CHGNet 0.3.0 (machine-learned potential) gives MgZnSiO4 (space group No. 12) (-2% uniaxial deformation along [010]) a strain energy E_s of 0.263 meV atom⁻¹ and a uniaxial stress (+ tensile, − compressive) of -0.790 GPa. PET-OMAD-S (machine-learned potential) predicts that W3MoO12 (space group P4) (+2% biaxial strain in the (001) plane) has a strain energy E_s of 4.864 meV atom⁻¹ and a half-trace of the in-plane stress tensor (compression negative) of 3.349 GPa. GGA-PBE gives Ga3AlN4 (space group No. 26) (+1.5% uniaxial deformation along [100]) a strain energy E_s of 2.215 meV atom⁻¹ and a uniaxial stress (+ tensile, − compressive) of 4.180 GPa. SevenNet-l3i5 (machine-learned potential) predicts that a sheet of Mg3CuCl8 (+0.8% biaxial strain in its plane) has a strain energy E_s of 0.671 meV atom⁻¹ and a mean in-plane stress (σ_xx + σ_yy)/2 (negative in compression) of 0.346 N/m. GFN1-xTB (tight binding) gives In5P3As2 (space group No. 160) (ε_biax = +2.4% in the (0001) plane) a strain energy E_s of 9.845 meV atom⁻¹ and a half-trace of the in-plane stress tensor (compression negative) of 2.402 GPa. GGA-PBEsol gives SiC (space group No. 38) (ε_biax = +2% in the (001) plane) a strain energy E_s of 9.912 meV atom⁻¹ and a half-trace of the in-plane stress tensor (compression negative) of 7.168 GPa. AM05 gives GaAlAs2 (space group P3m1) (-2% biaxial strain in the (0001) plane) a strain energy E_s of 9.914 meV atom⁻¹ and a half-trace of the in-plane stress tensor (compression negative) of -3.474 GPa. GGA-PBEsol gives NaNbS2 (space group P63/mmc) (-1.5% biaxial strain in the (11-20) plane) a strain energy E_s of 4.410 meV atom⁻¹ and a half-trace of the in-plane stress tensor (compression negative) of -2.696 GPa.